ZnBe<sub>2</sub>S<sub>3</sub> in No. 43, V<sub>Zn</sub> center, Δμ at the growth limit of lowest defect ΔH<sub>f</sub> by r2SCAN with HSE06 band edges (remark: further charges may be stable) → formation energy with Fermi level at valence band top (charge +4) 2.23 eV, formation energy with Fermi level at valence band top (charge +2) 1.53 eV, formation energy with Fermi level at valence band top (charge 0) 2.75 eV, formation energy with Fermi level at valence band top (charge -1) 3.36 eV, formation energy with Fermi level at valence band top (charge -2) 4.96 eV
HfSnSi2O7 in C2, Si vacancy, in the growth that favours it most by r2SCAN with HSE06 band edges → formation energy with Fermi level at valence band top (charge -2) 6.50 eV, formation energy with Fermi level at valence band top (charge -3) 8.27 eV, formation energy with Fermi level at valence band top (charge -4) 10.14 eV
Ho<sub>2</sub>Si<sub>4</sub>CN<sub>6</sub> in No. 14, V<sub>Si</sub> center, Wyckoff position 4e (0.18, 0.23, 0.66), at the chemical potential limit most favorable to the defect by r2SCAN with HSE06 band edges (remark: further charges may be stable) → formation energy with Fermi level at valence band top (charge +4) 0.97 eV, formation energy with Fermi level at valence band top (charge +3) 1.66 eV, formation energy with Fermi level at valence band top (charge +2) 2.21 eV, formation energy with Fermi level at valence band top (charge +1) 4.93 eV, formation energy with Fermi level at valence band top (charge -1) 10.05 eV, formation energy with Fermi level at valence band top (charge -2) 11.84 eV
wurtz-kesterite Li<sub>2</sub>ZnSnSe<sub>4</sub>, V<sub>Li</sub> center, Wyckoff site 2a, (x, y, z) = (0.25, 0.34, 0.76), atomic chemical potentials minimizing the defect formation energy by r2SCAN with HSE06 band edges (remark: further charges may be stable) → formation energy with Fermi level at valence band top (charge 0) 1.10 eV, formation energy with Fermi level at valence band top (charge -1) 1.83 eV